Calculated properties

- MoSSe (#164): PBE+D3(BJ) density 6.219 g/cm³, mean distance to the nearest neighbour 2.463 Å, lattice constant a 3.209 Å, lattice constant c 24.79 Å
- SnPbS2 (Imma): PBEsol density 6.561 g/cm³, mean distance to the nearest neighbour 2.894 Å, lattice constant a 8.232 Å, lattice constant b 11.65 Å, lattice constant c 8.237 Å; vs measured: SnPbS2 (teallite, Pnma): density 6.36 g/cm³ (measured specific gravity)
- SnGeTe2 (Pmn21): rVV10 density 5.799 g/cm³, mean distance to the nearest neighbour 2.912 Å, lattice constant a 4.397 Å, lattice constant b 12.24 Å, lattice constant c 4.753 Å, mean distance from the Te site to its 3 nearest neighbours 2.943 Å
- InSi (#186): PBEsol density 4.578 g/cm³, mean distance to the nearest neighbour 2.546 Å, lattice constant a 3.946 Å, lattice constant c 7.688 Å, shortest distance from In to another atom 2.546 Å